Calculated properties

compound; space group; system; theory; remark; specific surface energy [J m-2]
In3Al2Sb5; I-4m2; (100) surface, 9.0 Å film; MACE-MPA-0+D3(BJ) (machine-learned potential); -; 0.6
lanthanum sesquiselenide; R-3c; (0001) slab, slab thickness = 13.0 Å; DFT (LDA); doubtful: it includes the strain energy of another functional's geometry; 0.3
MgHN; Ama2; (110) slab, slab thickness = 5.3 Å; WC; doubtful: it includes the strain energy of another functional's geometry; 1.0
Ru5Rh; P-6m2; (11-20) surface, 4.0 Å film; DFT (r2SCAN); -; 3.3